First-principles data

[DFT (PBEsol)] InCoSi in P21/m, biaxially strained by +2% in the (010) plane: lowest optical phonon frequency at Γ (imaginary shown as negative) = 103.9 cm-1
[HSE06 hybrid DFT] AlCuBaSi2 in I-4m2: density of electronic states g(E) within roughly 0.2 eV on either side of the Fermi level = 0.152 states/eV per atom
[r2SCAN meta-GGA] Rh3Ir in Pm-3m: V/N = 14 Å³/atom
[PET-OMAD-S (machine-learned potential)] HgScAu2Si2 in P-6m2, +1.5% biaxial strain in the (0001) plane (remark: without LO-TO splitting): top zone-centre optical mode = 303 cm-1
[r2SCAN meta-GGA] Ba3S2Te in P-3m1: a-axis lattice constant = 4.678 Å, cell length c = 11.53 Å, volumetric mass density = 4.587 g/cm3, ⟨d_NN⟩ = 3.282 Å
[PET-OMat-S (machine-learned potential)] Ni2Y2Si in Immm: lowest optical phonon frequency at Γ (imaginary shown as negative) = 126.3 cm-1
[HSE06 hybrid DFT] PtIr2Ti3 in P4/mmm, biaxially strained by +1.2% in the (001) plane: density of electronic states g(E) within roughly 0.2 eV on either side of the Fermi level = 0.716 states/eV per atom, mean in-plane normal stress in the tension-positive convention = 4.478 GPa
[HSE06 hybrid DFT] WTiMo2Te8 in Pmm2, at 2 GPa: density of electronic states g(E) within roughly 0.4 eV on either side of the Fermi level = 0.258 states/eV per atom
[r2SCAN meta-GGA] MgC2 in P42/mnm, biaxially strained by -0.8% in the (110) plane: E(ε) − E(0) = 1.056 meV per atom, mean in-plane normal stress in the tension-positive convention = -1.694 GPa
[DFT (PBEsol)] ordered NbW0.5Mo1.5 in Cmm2: K_0 = 250 GPa
[PET-OMAD-S (machine-learned potential)] Ga2InP2Sb in Cm: lowest optical phonon frequency at Γ (imaginary shown as negative) = 58.50 cm-1, κ_l,avg (300 K) = 18.68 W m⁻¹ K⁻¹, average lattice thermal conductivity of the isotopically pure crystal at room temperature = 19.02 W m⁻¹ K⁻¹
[r²SCAN+SOC] Ga2Cu4Pt5Ni in C2/m: density of electronic states g(E) within roughly 0.4 eV on either side of the Fermi level = 0.422 states/eV per atom
[rSCAN] GaAlIn2Se4 in I-42m: density of electronic states g(E) within roughly 0.2 eV on either side of the Fermi level = 0.030 states/eV per atom
[DFT (PBEsol)] IrSiS in P21/c: effective mass of electrons = 0.55 m_e
[HSE06 hybrid DFT] PbZnP2 in I-42d: calculated direct band gap = 0.569 eV
[WC] CdSrO2 in P4/mmm, constrained to the SrCaO2 lattice: calculated bandgap energy = 0.0 eV
[r2SCAN meta-GGA] Sn3Cd in I4/mmm, constrained to the InSn3 lattice: calculated bandgap energy = 0.0 eV
[DFT (PBEsol)] PtLaAg in P4/nmm, constrained to the MgLaPt lattice: density of electronic states g(E) within roughly 0.2 eV on either side of the Fermi level = 0.451 states/eV per atom, direction-averaged Drude plasma frequency = 4.281 eV, intraband plasma frequency ω_p (E ∥ ab) = 4.355 eV, Drude plasma frequency for light polarized along c = 4.127 eV, orientationally averaged ρλ figure of merit = 16.91 10⁻¹⁶ Ω m², product of resistivity and electron mean free path in the ab plane = 17.34 10⁻¹⁶ Ω m²
[DFT (PBEsol)] YLaSb in P4/nmm: V/N = 30 Å³/atom
[SOGGA] ZnInGaS3Te in P1: hole effective mass (harmonic mean over directions) = 0.392 m_e
[HISS] AuSr2O4 in I4/mmm, constrained to the Sr2CuO4 lattice: lowest optical phonon frequency at Γ (imaginary shown as negative) = 131.3 cm-1
[PET-OMat-S (machine-learned potential)] InAgSeS in Pm: K_0 = 41 GPa
[DFT (PBEsol)] MgNi2B2 in I4/mmm: elastic tensor component C33 = 332.1 GPa, elastic tensor component C44 = 97.27 GPa, direction-averaged Drude plasma frequency = 5.410 eV, intraband plasma frequency ω_p (E ∥ ab) = 5.191 eV, Drude plasma frequency for light polarized along c = 5.825 eV, orientationally averaged ρλ figure of merit = 7.802 10⁻¹⁶ Ω m²
[PET-OMAD-S (machine-learned potential)] Al2CaBa2As4 in C2/m: K_0 = 42 GPa